First-principles data

HISS gives orthorhombic GaNi2AgF8 (space group #65) (remark: doubtful) a hole eff. mass (directional harmonic avg.) of 2.651 mₑ.
DFT (r2SCAN) gives orthorhombic Al3GaSbPAs2 (space group #38) a hole eff. mass (directional harmonic avg.) of 0.201 mₑ, a Voigt–Reuss–Hill shear modulus of 43.23 GPa, a VRH Young's modulus of 108.0 GPa, a ΔH_mix relative to GaAl3P2As2 (Amm2) and GaAl3Sb2As2 (Amm2) of 13.00 meV/atom, a Hill-averaged Poisson ratio of 0.250 and a Vickers hardness (empirical model) of 6.527 GPa.